Crystal & Space group & Case & Functional & HSE06 hole DOS mass [m_0] \\
\hline
orthorhombic Mg$_2$ZnBeTe$_4$ & Pmn2$_1$ & carriers: holes & HSE06 with spin-orbit coupling where it matters, at 300 K & 0.60 \\
tetragonal AgMg$_2$AlTe$_4$ & I-42m & - & HSE06 with spin-orbit coupling where it matters, at 300 K & 0.74 \\
monoclinic Ag$_3$SiH$_2$I$_3$ & P2$_1$/m & carriers: holes & HSE06 with spin-orbit coupling where it matters, at 300 K & 0.98 \\
monoclinic Be$_4$ZrN$_4$ & P2/c & - & HSE06 with spin-orbit coupling where it matters, at 300 K & 1.74 \\